Q: What does rev-vdW-DF2 give for a film, in (11-20) orientation, of TiAuAl (about 11 Å thick, with tin in place of the outermost aluminum)?
A: The workfunction is 4.67 eV.